With rev-vdW-DF2, we obtain for SiF$_{3}$I on the mixed cobalt/silicon-terminated CoSi$_{2}$ (110) surface a nearest-neighbour I_ads–Co_surf distance of 2.73 Å, a d_F–Si of the adsorbed species of 1.58 Å and a d_Si–I of the adsorbed species of 2.44 Å.